Computed values

At the r2SCAN+rVV10 level, MnAl6 (space group Cmcm) (-2.4% uniaxial strain along [010]) shows a near-Fermi-level density of states (DOS, window half-width ≈ 0.4 eV) of 0.293 states/eV per atom, an elastic strain energy of 5.377 meV/atom and a uniaxial stress (tension positive) of -4.797 GPa.
According to vdW-DF3-opt2, Ti$_3$VSiC$_2$ (space group No. 63) has a near-Fermi-level density of states (DOS, window half-width ≈ 0.4 eV) of 0.458 states/eV per atom.
At the r2SCAN+SOC level, MnRh2Al4 (space group P4/mmm) shows a near-Fermi-level density of states (DOS, window half-width ≈ 0.4 eV) of 0.373 states/eV per atom, a largest atomic spin magnetic moment of 3.241 Bohr magnetons and a largest magnitude of the atomic orbital moment μ$_L$ of 0.021 Bohr magnetons.
At the DFT (PBEsol) level, Ba$_4$Sr$_6$PdPt (space group No. 47) shows a near-Fermi-level density of states (DOS, window half-width ≈ 0.4 eV) of 1.024 states/eV per atom.
According to HSE12, Ta$_6$NbWC$_4$N$_4$ (space group No. 42) (+2% axial strain in the [010] direction) has a near-Fermi-level density of states (DOS, window half-width ≈ 0.4 eV) of 0.311 states/eV per atom.
According to DFT (r2SCAN), Ti$_2$Ir$_2$CoCuAl$_2$ (space group No. 115) (magnetic ordering: 120° spiral) has a near-Fermi-level density of states (DOS, window half-width ≈ 0.4 eV) of 0.490 states/eV per atom, a largest atomic spin magnetic moment of 1.467 Bohr magnetons and a relative energy vs. the run started with all spins parallel of 37.37 meV per Co atom.
At the DFT (PBEsol) level, Ti$_4$Ni$_4$GeSi$_3$ (space group No. 6) shows a near-Fermi-level density of states (DOS, window half-width ≈ 0.4 eV) of 0.536 states/eV per atom.
At the optB88-vdW level, tetragonal Zr2Hf4TaMoGe4 (space group I4mm, No. 107) shows a near-Fermi-level density of states (DOS, window half-width ≈ 0.4 eV) of 0.684 states/eV per atom.
According to HISS, AlB2-type MnB$_2$ (+3.38% [1$\bar{1}$00]/[0001] shear strain) has a near-Fermi-level density of states (DOS, window half-width ≈ 0.4 eV) of 0.066 states/eV per atom.
According to DFT (PBEsol), Y$_2$BiSe (space group No. 227) (at the lattice parameters of Y$_2$BiTe) has a near-Fermi-level density of states (DOS, window half-width ≈ 0.4 eV) of 0.428 states/eV per atom.
At the MS-B86bl level, BaNbSb$_2$O$_8$ (space group No. 164) (at the lattice parameters of BaNbP$_2$O$_8$) shows a near-Fermi-level density of states (DOS, window half-width ≈ 0.4 eV) of 0.239 states/eV per atom.
At the DFT (PBEsol) level, Co$_5$Al$_7$ (space group No. 38) shows a near-Fermi-level density of states (DOS, window half-width ≈ 0.4 eV) of 0.820 states/eV per atom, an electron spin polarization in an energy window around E$_F$ of -10.41 % and a largest atomic spin magnetic moment of 0.294 Bohr magnetons.